Computed values

Calculations on TiSi2O6 in C2/c with r2SCANh yield a calculated E_gap of 5.71 eV.
Calculations on tetragonal KTl₃CuCl₅ in P4̄m2 with r2SCAN+rVV10 yield a magnetic moment of 0.00 μB/atom.